tetragonal AgMg₂Sc (P4/mmm) by r²SCAN-L (remark: doubtful: the cell and its end members may not have kept one structure) → MgSc–MgAg mixing energy (Pm3̄m endmembers as reference) 34.55 meV/atom